Simulation summary

Mn6O11F (Cm)
functional: r2SCAN+U
μ_F: 0.03 μB

Ba3AgBi2O9 (P-3m1)
functional: r²SCAN
ρλ figure of merit along the worst transport axis: 50.6 ×10⁻¹⁶ Ω m²

Sc6Ni2Pt (Immm)
functional: r²SCAN
⟨V_Bader⟩(Sc): 14.4 Å^3
⟨V_Bader⟩(Ni): 23.8 Å^3
⟨V_Bader⟩(Pt): 37.4 Å^3

CuZn2Ga (Pmmn)
functional: r²SCAN
Cu 3d projected DOS at the Fermi level (states/eV per Cu atom): 0.074
Zn 3d projected DOS at the Fermi level (states/eV per Zn atom): 0.008
Ga 4s projected DOS at the Fermi level (states/eV per Ga atom): 0.088
Ga 4p projected DOS at the Fermi level (states/eV per Ga atom): 0.30